the body-centred cubic W(110) contact with a 11-atomic-layer rocksalt-structure TiN(111) interlayer, N-terminated (listed from the bottom up, matched at 10:9:10 surface cells, strained by up to 1.3%, close-packed rows parallel) was studied in r2SCAN (remark: an idealized interface), where its interlayer spacing (between the lower W and the TiN) equals 1.25 Å, its shortest W-N distance (between the lower W and the TiN) equals 2.08 Å and its shortest W-Ti distance (between the lower W and the TiN) equals 2.95 Å.

the CsCl-type RuAl(110) / 4 atomic planes of bcc W(110) / CsCl-type RuAl(110) junction (listed from the bottom up, matched at 2:4:2 surface cells, strained by up to 3.9%, close-packed rows parallel) was studied in r2SCAN (remark: an idealized interface), where its interlayer spacing (between the W and the upper RuAl) equals 2.22 Å, its shortest W-Al distance (between the W and the upper RuAl) equals 2.78 Å and its shortest W-Ru distance (between the W and the upper RuAl) equals 2.61 Å.

the bcc-Mo(110)/IrAl(110) (CsCl structure) heterointerface (listed from the bottom up, matched at 4:2 surface cells, strained by up to 2.6%, close-packed rows parallel) was studied in r2SCAN (remark: an idealized interface), where its interlayer spacing (between the lower Mo and the upper IrAl) equals 2.25 Å, its shortest Mo-Al distance (between the lower Mo and the upper IrAl) equals 2.73 Å and its shortest Mo-Ir distance (between the lower Mo and the upper IrAl) equals 2.73 Å.

the hcp Ti(0001) / Si-terminated fluorite CoSi2(111) junction (listed from the bottom up, matched at 12:7 surface cells, strained by up to 1.1%, each crystal's close-packed rows turned from the last one's by 11°) was studied in r2SCAN (remark: an idealized interface), where its interlayer spacing (between the lower Ti and the upper CoSi2) equals 1.81 Å, its shortest Ti-Si distance (between the lower Ti and the upper CoSi2) equals 2.49 Å and its shortest Ti-Co distance (between the lower Ti and the upper CoSi2) equals 2.59 Å.

Within r2SCAN, the C54 TiSi2(001) / 4 atomic planes of hcp Ti(0001) / bcc Mo(110) junction (listed from the bottom up, matched at 7:19:21 surface cells, strained by up to 2.9%, each crystal's close-packed rows turned from the last one's by 11° then 0°, with a the shortest axis and c the longest) (remark: an idealized interface; a lower structure may exist) is found to have an interlayer spacing (between the Ti and the upper Mo) of 2.30 Å and a shortest Ti-Mo distance (between the Ti and the upper Mo) of 2.62 Å.

the (111)/(110) interphase boundary between fcc iridium and Os<sub>2</sub>Al<sub>3</sub>-structure Ru<sub>2</sub>Al<sub>3</sub> (listed from the bottom up, matched at 15:3 surface cells, strained by up to 2.1%, each crystal's close-packed rows turned from the last one's by 25°) was studied in r2SCAN (remark: an idealized interface), where its interlayer spacing (between the lower Ir and the upper Ru2Al3) equals 2.30 Å, its shortest Ir-Al distance (between the lower Ir and the upper Ru2Al3) equals 2.43 Å and its shortest Ir-Ru distance (between the lower Ir and the upper Ru2Al3) equals 2.55 Å.

Within r2SCAN, the (111)/(110) interphase boundary between fcc iridium and CsCl-structure RuAl (listed from the bottom up, matched at 15:8 surface cells, strained by up to 1.7%, close-packed rows parallel) (remark: an idealized interface) is found to have an interlayer spacing (between the lower Ir and the upper RuAl) of 2.22 Å, a shortest Ir-Al distance (between the lower Ir and the upper RuAl) of 2.59 Å and a shortest Ir-Ru distance (between the lower Ir and the upper RuAl) of 2.57 Å.

the C54 TiSi2(001) / 7 atomic planes of N-terminated rock-salt TiN(111) / bcc Mo(110) junction (listed from the bottom up, matched at 7:18:20 surface cells, strained by up to 3.1%, each crystal's close-packed rows turned from the last one's by 15° then 0°, with a the shortest axis and c the longest) was studied in r2SCAN (remark: an idealized interface; a lower structure may exist), where its interlayer spacing (between the TiN and the upper Mo) equals 1.25 Å, its shortest N-Mo distance (between the TiN and the upper Mo) equals 2.06 Å and its shortest Ti-Mo distance (between the TiN and the upper Mo) equals 2.91 Å.

Within r2SCAN, the fcc Ir(111) / 1 atomic plane of rock-salt TiN(001) / fcc Ir(111) junction (listed from the bottom up, matched at 16:11:16 surface cells, strained by up to 2.4%, each crystal's close-packed rows turned from the last one's by 4° then 4°, the two leads aligned) (remark: an idealized interface) is found to have an interlayer spacing (between the TiN and the upper Ir) of 2.44 Å, a shortest N-Ir distance (between the TiN and the upper Ir) of 2.07 Å and a shortest Ti-Ir distance (between the TiN and the upper Ir) of 2.58 Å.

the bcc Mo(110) / one sheet of h-BN / bcc Mo(110) junction (listed from the bottom up, matched at 7:9:7 surface cells, strained by up to 1.3%, each crystal's close-packed rows turned from the last one's by 6° then 6°, taking the sheet's zigzag rows) was studied in r²SCAN+rVV10 (remark: an idealized interface; a layer is distorted or partly rebuilt), where its interlayer spacing (between the h-BN and the upper Mo) equals 2.63 Å, its shortest B-Mo distance (between the h-BN and the upper Mo) equals 2.50 Å and its shortest N-Mo distance (between the h-BN and the upper Mo) equals 2.19 Å.

the fcc Rh(111) / L10 TiAl(101) junction (listed from the bottom up, matched at 13:6 surface cells, strained by up to 1%, each crystal's close-packed rows turned from the last one's by 16°) was studied in r2SCAN (remark: an idealized interface), where its interlayer spacing (between the lower Rh and the upper TiAl) equals 2.11 Å, its shortest Rh-Al distance (between the lower Rh and the upper TiAl) equals 2.36 Å and its shortest Rh-Ti distance (between the lower Rh and the upper TiAl) equals 2.29 Å.

Within r2SCAN, the bcc Mo(110) / 3 atomic planes of Ta-terminated rock-salt TaN(111) / hcp Ru(0001) junction (listed from the bottom up, matched at 10:9:12 surface cells, strained by up to 2.5%, each crystal's close-packed rows turned from the last one's by 0° then 29°) (remark: an idealized interface) is found to have an interlayer spacing (between the lower Mo and the TaN) of 2.31 Å, a shortest Mo-N distance (between the lower Mo and the TaN) of 3.63 Å and a shortest Mo-Ta distance (between the lower Mo and the TaN) of 2.72 Å.

Within r²SCAN+rVV10, the fcc Rh(111) / one sheet of 2H-MoS2 / fcc Rh(111) junction (listed from the bottom up, matched at 4:3:4 surface cells, strained by up to 1.3%, each crystal's close-packed rows turned from the last one's by 30° then 30°, the two leads twinned, taking the sheet's zigzag rows) (remark: an idealized interface) is found to have an interlayer spacing (between the lower Rh and the 2H-MoS2) of 2.21 Å, a shortest Rh-S distance (between the lower Rh and the 2H-MoS2) of 2.32 Å and a shortest Rh-Mo distance (between the lower Rh and the 2H-MoS2) of 3.79 Å.

CsCl-type RuSi(110) on both sides of 7 atomic planes of N-terminated rock-salt TiN(111) (listed from the bottom up, matched at 7:11:7 surface cells, strained by up to 2.6%, each crystal's close-packed rows turned from the last one's by 17° then 17°) was studied in r2SCAN (remark: an idealized interface), where its interlayer spacing (between the TiN and the upper RuSi) equals 1.70 Å, its shortest N-Si distance (between the TiN and the upper RuSi) equals 1.73 Å, its shortest N-Ru distance (between the TiN and the upper RuSi) equals 2.03 Å, its shortest Ti-Si distance (between the TiN and the upper RuSi) equals 2.99 Å and its shortest Ti-Ru distance (between the TiN and the upper RuSi) equals 2.73 Å.

the bcc Mo(110) / Si-terminated fluorite CoSi2(111) junction (listed from the bottom up, matched at 12:7 surface cells, strained by up to 1.7%, each crystal's close-packed rows turned from the last one's by 24°) was studied in r2SCAN (remark: an idealized interface), where its interlayer spacing (between the lower Mo and the upper CoSi2) equals 2.06 Å, its shortest Mo-Si distance (between the lower Mo and the upper CoSi2) equals 2.39 Å and its shortest Mo-Co distance (between the lower Mo and the upper CoSi2) equals 2.76 Å.

the fcc Ir(111) / D513 Ni2Al3(11-20) junction (listed from the bottom up, matched at 11:2 surface cells, strained by up to 2.6%, each crystal's close-packed rows turned from the last one's by 2°) was studied in r2SCAN (remark: an idealized interface), where its interlayer spacing (between the lower Ir and the upper Ni2Al3) equals 2.13 Å, its shortest Ir-Al distance (between the lower Ir and the upper Ni2Al3) equals 2.48 Å and its shortest Ir-Ni distance (between the lower Ir and the upper Ni2Al3) equals 2.49 Å.

Within r2SCAN, the CsCl-type NiAl(110) / 4 atomic planes of W2N (fcc metal with ordered N in half of its octahedral holes)(001) / CsCl-type NiAl(110) junction (listed from the bottom up, matched at 3:2:3 surface cells, strained by up to 3.7%, each crystal's close-packed rows turned from the last one's by 11° then 11°) (remark: an idealized interface) is found to have an interlayer spacing (between the lower NiAl and the W2N) of 2.33 Å, a shortest Al-N distance (between the lower NiAl and the W2N) of 2.24 Å, a shortest Al-W distance (between the lower NiAl and the W2N) of 2.65 Å, a shortest Ni-N distance (between the lower NiAl and the W2N) of 3.28 Å and a shortest Ni-W distance (between the lower NiAl and the W2N) of 2.44 Å.

the hcp Ru(0001) / 7 atomic planes of N-terminated rock-salt TiN(111) / CsCl-type RuAl(110) junction (listed from the bottom up, matched at 12:10:6 surface cells, strained by up to 3.8%, each crystal's close-packed rows turned from the last one's by 27° then 21°) was studied in r2SCAN (remark: an idealized interface), where its interlayer spacing (between the lower Ru and the TiN) equals 1.75 Å, its shortest Ru-N distance (between the lower Ru and the TiN) equals 1.96 Å and its shortest Ru-Ti distance (between the lower Ru and the TiN) equals 2.86 Å.

the fcc Cu(111) / one sheet of 2H-MoS2 / fcc Cu(111) junction (listed from the bottom up, matched at 19:12:19 surface cells, strained by up to 0.1%, each crystal's close-packed rows turned from the last one's by 7° then 7°, the two leads twinned, taking the sheet's zigzag rows) was studied in r²SCAN+rVV10 (remark: an idealized interface), where its interlayer spacing (between the lower Cu and the 2H-MoS2) equals 2.30 Å and its shortest Cu-S distance (between the lower Cu and the 2H-MoS2) equals 2.29 Å.

the bcc Mo(110) / 3 atomic planes of N-terminated rock-salt TiN(111) / bcc W(110) junction (listed from the bottom up, matched at 10:9:10 surface cells, strained by up to 1.1%, close-packed rows parallel) was studied in r2SCAN (remark: an idealized interface), where its interlayer spacing (between the lower Mo and the TiN) equals 1.25 Å, its shortest Mo-N distance (between the lower Mo and the TiN) equals 2.06 Å and its shortest Mo-Ti distance (between the lower Mo and the TiN) equals 2.80 Å.

the D022 Al3Ti(112) / 4 atomic planes of hcp Ru(0001) / D022 Al3Ti(112) junction (listed from the bottom up, matched at 3:13:3 surface cells, strained by up to 2.6%, each crystal's close-packed rows turned from the last one's by 19° then 19°, the two leads twinned) was studied in r2SCAN (remark: an idealized interface), where its interlayer spacing (between the lower Al3Ti and the Ru) equals 2.19 Å, its shortest Al-Ru distance (between the lower Al3Ti and the Ru) equals 2.44 Å and its shortest Ti-Ru distance (between the lower Al3Ti and the Ru) equals 2.35 Å.

the fcc Rh(111) / CsCl-type RuSi(110) junction (listed from the bottom up, matched at 15:8 surface cells, strained by up to 1.1%, close-packed rows parallel) was studied in r2SCAN (remark: an idealized interface), where its interlayer spacing (between the lower Rh and the upper RuSi) equals 2.16 Å, its shortest Rh-Si distance (between the lower Rh and the upper RuSi) equals 2.39 Å and its shortest Rh-Ru distance (between the lower Rh and the upper RuSi) equals 2.64 Å.

Within r2SCAN, the B20 CoSi(001) / 7 atomic planes of N-terminated rock-salt TaN(111) / B20 CoSi(001) junction (listed from the bottom up, matched at 5:12:5 surface cells, strained by up to 2.7%, each crystal's close-packed rows turned from the last one's by 7° then 7°) (remark: an idealized interface; a layer is distorted or partly rebuilt; a lower structure may exist) is found to have an interlayer spacing (between the lower CoSi and the TaN) of 2.10 Å, a shortest Si-N distance (between the lower CoSi and the TaN) of 1.76 Å, a shortest Si-Ta distance (between the lower CoSi and the TaN) of 2.91 Å, a shortest Co-N distance (between the lower CoSi and the TaN) of 1.86 Å and a shortest Co-Ta distance (between the lower CoSi and the TaN) of 2.56 Å.

the junction of (001)-oriented rock-salt TiN with (111)-oriented face-centered cubic rhodium (listed from the bottom up, matched at 11:16 surface cells, strained by up to 1.2%, each crystal's close-packed rows turned from the last one's by 4°) was studied in r2SCAN (remark: an idealized interface), where its interlayer spacing (between the lower TiN and the upper Rh) equals 2.27 Å, its shortest N-Rh distance (between the lower TiN and the upper Rh) equals 2.20 Å and its shortest Ti-Rh distance (between the lower TiN and the upper Rh) equals 2.37 Å.

the Al-terminated θ-CuAl2(110) / 1 atomic plane of rock-salt TiN(001) / Al-terminated θ-CuAl2(110) junction (listed from the bottom up, matched at 5:12:5 surface cells, strained by up to 2.8%, each crystal's close-packed rows turned from the last one's by 16° then 16°) was studied in r2SCAN (remark: an idealized interface), where its interlayer spacing (between the lower CuAl2 and the TiN) equals 2.25 Å, its shortest Al-N distance (between the lower CuAl2 and the TiN) equals 1.93 Å, its shortest Al-Ti distance (between the lower CuAl2 and the TiN) equals 2.70 Å, its shortest Cu-N distance (between the lower CuAl2 and the TiN) equals 2.11 Å and its shortest Cu-Ti distance (between the lower CuAl2 and the TiN) equals 2.67 Å.

Within r2SCAN, the hcp Ru(0001) / 3 atomic planes of N-terminated rock-salt TiN(111) / fcc Rh(111) junction (listed from the bottom up, matched at 9:7:9 surface cells, strained by up to 1.4%, each crystal's close-packed rows turned from the last one's by 19° then 19°) (remark: an idealized interface) is found to have an interlayer spacing (between the TiN and the upper Rh) of 1.87 Å, a shortest N-Rh distance (between the TiN and the upper Rh) of 2.02 Å and a shortest Ti-Rh distance (between the TiN and the upper Rh) of 2.79 Å.

the hcp Ru(0001) / R-3m CaSi2(11-20) junction (listed from the bottom up, matched at 32:3 surface cells, strained by up to 1.1%, each crystal's close-packed rows turned from the last one's by 16°) was studied in r2SCAN (remark: an idealized interface; a lower structure may exist), where its interlayer spacing (between the lower Ru and the upper CaSi2) equals 2.12 Å, its shortest Ru-Si distance (between the lower Ru and the upper CaSi2) equals 2.31 Å and its shortest Ru-Ca distance (between the lower Ru and the upper CaSi2) equals 2.70 Å.

the Al-terminated θ-CuAl2(110) / C54 TiSi2(001) junction (listed from the bottom up, strained by up to 1.4%, each crystal's close-packed rows turned from the last one's by 1°, with a the shortest axis and c the longest) was studied in r2SCAN (remark: an idealized interface; a lower structure may exist), where its interlayer spacing (between the lower CuAl2 and the upper TiSi2) equals 1.94 Å, its shortest Al-Si distance (between the lower CuAl2 and the upper TiSi2) equals 2.49 Å, its shortest Al-Ti distance (between the lower CuAl2 and the upper TiSi2) equals 2.91 Å, its shortest Cu-Si distance (between the lower CuAl2 and the upper TiSi2) equals 2.43 Å and its shortest Cu-Ti distance (between the lower CuAl2 and the upper TiSi2) equals 2.97 Å.

Within r2SCAN, the body-centred cubic Mo(110) contact with a 3-atomic-layer rocksalt-structure TaN(111) interlayer, Ta-terminated (listed from the bottom up, matched at 6:5:6 surface cells, strained by up to 0.9%, each crystal's close-packed rows turned from the last one's by 19° then 19°) (remark: an idealized interface) is found to have an interlayer spacing (between the lower Mo and the TaN) of 2.40 Å, a shortest Mo-N distance (between the lower Mo and the TaN) of 3.74 Å and a shortest Mo-Ta distance (between the lower Mo and the TaN) of 2.59 Å.

Within r2SCAN, the Al-terminated θ-CuAl2(110) / 4 atomic planes of bcc Mo(110) / Al-terminated θ-CuAl2(110) junction (listed from the bottom up, matched at 5:15:5 surface cells, strained by up to 3.6%, each crystal's close-packed rows turned from the last one's by 2° then 2°) (remark: an idealized interface) is found to have an interlayer spacing (between the Mo and the upper CuAl2) of 2.09 Å, a shortest Mo-Al distance (between the Mo and the upper CuAl2) of 2.58 Å and a shortest Mo-Cu distance (between the Mo and the upper CuAl2) of 2.62 Å.

the bcc Ta(110) / MnP-type NiSi(010) junction (listed from the bottom up, matched at 11:3 surface cells, strained by up to 0.8%, each crystal's close-packed rows turned from the last one's by 7°) was studied in r2SCAN (remark: an idealized interface; a lower structure may exist), where its interlayer spacing (between the lower Ta and the upper NiSi) equals 2.13 Å, its shortest Ta-Si distance (between the lower Ta and the upper NiSi) equals 2.53 Å and its shortest Ta-Ni distance (between the lower Ta and the upper NiSi) equals 2.56 Å.

Within r2SCAN, the fcc Cu(111) / 3 atomic planes of N-terminated rock-salt TiN(111) / hcp Ru(0001) junction (listed from the bottom up, matched at 13:9:12 surface cells, strained by up to 2.5%, each crystal's close-packed rows turned from the last one's by 14° then 30°) (remark: an idealized interface) is found to have an interlayer spacing (between the lower Cu and the TiN) of 1.73 Å, a shortest Cu-N distance (between the lower Cu and the TiN) of 1.92 Å and a shortest Cu-Ti distance (between the lower Cu and the TiN) of 2.79 Å.